Computed values

We ran SCAN on ordered Ta$_{0.5}$Nb$_{0.5}$Co$_{2}$ in F-43m, #216 (magnetic ordering: ferromagnetic) and found that its density of states within about 0.2 eV of the Fermi level is 0.763 states/eV per atom, its spin polarisation near the Fermi level is 23.08 % and its largest spin moment on one atom is 1.378 μB. When WCoCuAl in P4mm, #99 (-1% strain applied along the [100] axis) is calculated with GGA-PBEsol, the density of states within about 0.2 eV of the Fermi level is 0.581 states/eV per atom, the mean Fermi velocity is 3.545 10⁵ m/s, the energy relative to the unstrained cell is 0.816 meV/atom and the uniaxial stress, positive in tension is -1.875 GPa.